First-principles data

Q: What does Boltzmann equation in r2SCAN give for Cr2S3 (R-3c) (temperature: 300) (remark: without scattering by spins)?
A: The lattice thermal conductivity (κ<sub>xx</sub> + κ<sub>yy</sub> + κ<sub>zz</sub>)/3 at 300 K in r2SCAN is 24.8 W/(m K), the smallest principal value of the lattice thermal conductivity tensor at 300 K from the Boltzmann transport equation with r²SCAN is 22.42 W/(m K) and the ratio of maximum to minimum directional lattice thermal conductivity at 300 K from the Boltzmann transport equation with the r2SCAN functional is 1.31.
Experimentally, Cr2S3 (phase not stated) has a thermal conductivity of 2.43 W/(m K).

Q: What does Boltzmann equation in r2SCAN give for WFeSn (F-43m) (temperature: 300)?
A: The lattice thermal conductivity (κ<sub>xx</sub> + κ<sub>yy</sub> + κ<sub>zz</sub>)/3 at 300 K in r2SCAN is 21.04 W/(m K), the smallest principal value of the lattice thermal conductivity tensor at 300 K from the Boltzmann transport equation with r²SCAN is 21.04 W/(m K), the ratio of maximum to minimum directional lattice thermal conductivity at 300 K from the Boltzmann transport equation with the r2SCAN functional is 1.00, the average relative linewidth ⟨Γ/ω⟩ at 300 K from the r2SCAN phonon Boltzmann equation is 0.65 % and the off-diagonal share of the lattice thermal conductivity at 300 K from r2SCAN Boltzmann transport is 0.50 %.

Q: What does Boltzmann equation in r2SCAN give for half-Heusler TaIrGe (temperature: 300)?
A: The lattice thermal conductivity (κ<sub>xx</sub> + κ<sub>yy</sub> + κ<sub>zz</sub>)/3 at 300 K in r2SCAN is 34.8 W/(m K), the smallest principal value of the lattice thermal conductivity tensor at 300 K from the Boltzmann transport equation with r²SCAN is 34.78 W/(m K), the ratio of maximum to minimum directional lattice thermal conductivity at 300 K from the Boltzmann transport equation with the r2SCAN functional is 1.00, the average relative linewidth ⟨Γ/ω⟩ at 300 K from the r2SCAN phonon Boltzmann equation is 0.22 % and the off-diagonal share of the lattice thermal conductivity at 300 K from r2SCAN Boltzmann transport is 0.38 %.

Task: estimate the Boltzmann equation in r2SCAN result for Sr<sub>2</sub>EuMgSi<sub>2</sub>O<sub>8</sub> (P2/c) (temperature: 300) (remark: without scattering by spins).
Answer: lattice thermal conductivity (κ<sub>xx</sub> + κ<sub>yy</sub> + κ<sub>zz</sub>)/3 at 300 K in r2SCAN 1.44 W/(m K), smallest principal value of the lattice thermal conductivity tensor at 300 K from the Boltzmann transport equation with r²SCAN 1.38 W/(m K) and ratio of maximum to minimum directional lattice thermal conductivity at 300 K from the Boltzmann transport equation with the r2SCAN functional 1.08

Task: estimate the Boltzmann equation in r2SCAN result for MgPo (magnesium polonide) (F-43m) (temperature: 300).
Answer: lattice thermal conductivity (κ<sub>xx</sub> + κ<sub>yy</sub> + κ<sub>zz</sub>)/3 at 300 K in r2SCAN 10.25 W/(m K), smallest principal value of the lattice thermal conductivity tensor at 300 K from the Boltzmann transport equation with r²SCAN 10.25 W/(m K), ratio of maximum to minimum directional lattice thermal conductivity at 300 K from the Boltzmann transport equation with the r2SCAN functional 1.00, average relative linewidth ⟨Γ/ω⟩ at 300 K from the r2SCAN phonon Boltzmann equation 1.73 % and off-diagonal share of the lattice thermal conductivity at 300 K from r2SCAN Boltzmann transport 0.79 %

Task: estimate the Boltzmann equation in r2SCAN result for ZnBe<sub>2</sub>O<sub>3</sub> (Cmc2<sub>1</sub>) (temperature: 300).
Answer: lattice thermal conductivity (κ<sub>xx</sub> + κ<sub>yy</sub> + κ<sub>zz</sub>)/3 at 300 K in r2SCAN 31.7 W/(m K), smallest principal value of the lattice thermal conductivity tensor at 300 K from the Boltzmann transport equation with r²SCAN 28.74 W/(m K), ratio of maximum to minimum directional lattice thermal conductivity at 300 K from the Boltzmann transport equation with the r2SCAN functional 1.19, average relative linewidth ⟨Γ/ω⟩ at 300 K from the r2SCAN phonon Boltzmann equation 0.79 % and off-diagonal share of the lattice thermal conductivity at 300 K from r2SCAN Boltzmann transport 1.20 %

Task: estimate the Boltzmann equation in r2SCAN result for La<sub>2</sub>MgHfO<sub>6</sub> (P2<sub>1</sub>/c) (temperature: 300).
Answer: lattice thermal conductivity (κ<sub>xx</sub> + κ<sub>yy</sub> + κ<sub>zz</sub>)/3 at 300 K in r2SCAN 4 W/(m K), smallest principal value of the lattice thermal conductivity tensor at 300 K from the Boltzmann transport equation with r²SCAN 3.59 W/(m K), ratio of maximum to minimum directional lattice thermal conductivity at 300 K from the Boltzmann transport equation with the r2SCAN functional 1.21, average relative linewidth ⟨Γ/ω⟩ at 300 K from the r2SCAN phonon Boltzmann equation 2.62 % and off-diagonal share of the lattice thermal conductivity at 300 K from r2SCAN Boltzmann transport 10.31 %

Q: What does Boltzmann equation in r2SCAN give for chalcopyrite zinc silicon nitride (temperature: 300)?
A: The lattice thermal conductivity (κ<sub>xx</sub> + κ<sub>yy</sub> + κ<sub>zz</sub>)/3 at 300 K in r2SCAN is 53.9 W/(m K), the smallest principal value of the lattice thermal conductivity tensor at 300 K from the Boltzmann transport equation with r²SCAN is 52.04 W/(m K), the ratio of maximum to minimum directional lattice thermal conductivity at 300 K from the Boltzmann transport equation with the r2SCAN functional is 1.11, the average relative linewidth ⟨Γ/ω⟩ at 300 K from the r2SCAN phonon Boltzmann equation is 0.71 % and the off-diagonal share of the lattice thermal conductivity at 300 K from r2SCAN Boltzmann transport is 0.34 %.

Task: estimate the Boltzmann equation in r2SCAN result for CuIn<sub>7</sub>Se<sub>10</sub> (P1) (temperature: 300).
Answer: lattice thermal conductivity (κ<sub>xx</sub> + κ<sub>yy</sub> + κ<sub>zz</sub>)/3 at 300 K in r2SCAN 1.47 W/(m K), smallest principal value of the lattice thermal conductivity tensor at 300 K from the Boltzmann transport equation with r²SCAN 1.16 W/(m K), ratio of maximum to minimum directional lattice thermal conductivity at 300 K from the Boltzmann transport equation with the r2SCAN functional 1.52, average relative linewidth ⟨Γ/ω⟩ at 300 K from the r2SCAN phonon Boltzmann equation 2.23 % and off-diagonal share of the lattice thermal conductivity at 300 K from r2SCAN Boltzmann transport 6.52 %

Q: What does Boltzmann equation in r2SCAN give for RbIrNbO<sub>6</sub> (Cm) (temperature: 300) (remark: without scattering by spins)?
A: The lattice thermal conductivity (κ<sub>xx</sub> + κ<sub>yy</sub> + κ<sub>zz</sub>)/3 at 300 K in r2SCAN is 1.56 W/(m K), the smallest principal value of the lattice thermal conductivity tensor at 300 K from the Boltzmann transport equation with r²SCAN is 1.31 W/(m K) and the ratio of maximum to minimum directional lattice thermal conductivity at 300 K from the Boltzmann transport equation with the r2SCAN functional is 1.39.

Q: What does Boltzmann equation in r2SCAN give for CsTlZnSiTe<sub>4</sub> (C2/c) (temperature: 300)?
A: The lattice thermal conductivity (κ<sub>xx</sub> + κ<sub>yy</sub> + κ<sub>zz</sub>)/3 at 300 K in r2SCAN is 0.23 W/(m K), the smallest principal value of the lattice thermal conductivity tensor at 300 K from the Boltzmann transport equation with r²SCAN is 0.17 W/(m K), the ratio of maximum to minimum directional lattice thermal conductivity at 300 K from the Boltzmann transport equation with the r2SCAN functional is 1.67, the average relative linewidth ⟨Γ/ω⟩ at 300 K from the r2SCAN phonon Boltzmann equation is 5.11 % and the off-diagonal share of the lattice thermal conductivity at 300 K from r2SCAN Boltzmann transport is 44.89 %.

Task: estimate the Boltzmann equation in r2SCAN result for ScOF (scandium oxyfluoride) (Pmn2<sub>1</sub>) (temperature: 300).
Answer: lattice thermal conductivity (κ<sub>xx</sub> + κ<sub>yy</sub> + κ<sub>zz</sub>)/3 at 300 K in r2SCAN 8.4 W/(m K), smallest principal value of the lattice thermal conductivity tensor at 300 K from the Boltzmann transport equation with r²SCAN 5.77 W/(m K), ratio of maximum to minimum directional lattice thermal conductivity at 300 K from the Boltzmann transport equation with the r2SCAN functional 1.76, average relative linewidth ⟨Γ/ω⟩ at 300 K from the r2SCAN phonon Boltzmann equation 2.43 % and off-diagonal share of the lattice thermal conductivity at 300 K from r2SCAN Boltzmann transport 4.90 %